With PBE, we obtain for a neutral Ga vacancy in InGaS3 [R3c] (30-atom cell) a mean outward shift of the defect site's first shell of neighbours of 0.054 Å and a largest shift of a host atom of 0.199 Å.
Calculations on a neutral Fe vacancy in SrFe2As2 [I4/mmm] (25-atom cell) with PBEsol yield a mean outward shift of the defect site's first shell of neighbours of -0.169 Å and a largest shift of a host atom of 0.184 Å.
With r²SCAN, we obtain for a neutral Si vacancy (VSi) in GeSiO₄ [Cmmm] (24-atom cell) a mean outward shift of the defect site's first shell of neighbours of 0.129 Å and a largest shift of a host atom of 0.191 Å.
With r²SCAN, we obtain for a neutral O vacancy (5-fold site) in K3TaO8 [I-42m] (24-atom cell) a mean outward shift of the defect site's first shell of neighbours of -0.615 Å and a largest shift of a host atom of 0.615 Å.
With PBEsol, we obtain for a neutral Zn vacancy (VZn) in ZnCr₂O₄ (zinc chromium oxide) [Fd3̄m] (28-atom cell) (remark: not the ground state) a mean outward shift of the defect site's first shell of neighbours of 0.126 Å and a largest shift of a host atom of 0.127 Å.
With PBEsol, we obtain for a neutral La vacancy in LaTaO4 [C2/c] (24-atom cell) a mean outward shift of the defect site's first shell of neighbours of 0.156 Å and a largest shift of a host atom of 0.276 Å.
With LDA, we obtain for a neutral Cd vacancy (VCd) (next to 2 S and 2 Se) in Zn₂Cd₂S₃Se [Pmm2] (32-atom cell) a mean outward shift of the defect site's first shell of neighbours of -0.260 Å and a largest shift of a host atom of 0.376 Å.
Calculations on a neutral Li vacancy (VLi) in fully lithiated graphite (LiC₆) (42-atom cell) with r²SCAN yield a mean outward shift of the defect site's first shell of neighbours of -0.024 Å and a largest shift of a host atom of 0.026 Å.
Calculations on a neutral V vacancy in Ti2VPt [Fm-3m] (32-atom cell) with PBEsol yield a mean outward shift of the defect site's first shell of neighbours of -0.054 Å and a largest shift of a host atom of 0.054 Å.
Calculations on a neutral Nb-on-Li antisite defect (NbLi) in Li₂TaNbO₆ (lithium tantalum niobium oxide) [Amm2] (30-atom cell) with PBE yield a mean outward shift of the defect site's first shell of neighbours of -0.068 Å and a largest shift of a host atom of 0.278 Å.
With PBEsol, we obtain for a neutral Si vacancy (VSi) in willemite-II Si₃N₄ [I4̄3d] (28-atom cell) a mean outward shift of the defect site's first shell of neighbours of 0.122 Å and a largest shift of a host atom of 0.159 Å.
With r²SCAN, we obtain for a neutral Lu vacancy (VLu) in xenotime-type LuAsO₄ (48-atom cell) a mean outward shift of the defect site's first shell of neighbours of 0.089 Å and a largest shift of a host atom of 0.166 Å.